Computed values

Crystal & Symmetry & Functional & ΔE$_f$ [eV per atom] \\
\hline
CrAu$_3$ & I4/mmm & mBEEF & -0.16 \\